Computed values

* α-cristobalite SiO2(101) with 4.9 Si-H per nm², etch step (*O)3SiH + H2O(g) → (*O)2SiH(OH) + *OH (H2O breaking the Si-O back bond), 1.63 nm² cell: transition-state theory on RPBE//r2SCAN+rVV10 (remark: r2SCAN+rVV10 missed its lab check on barriers) log10 of the rate of crossing the barrier in s⁻¹ (from the gas at 1 Torr, per free site, 25 °C) -23.7, log10 of the rate of crossing the barrier in s⁻¹ (from the gas at 1 Torr, per free site, 250 °C) -12.6, log10 of the rate of crossing the barrier in s⁻¹ (from the gas at 1 Torr, per free site, 600 °C) -6.5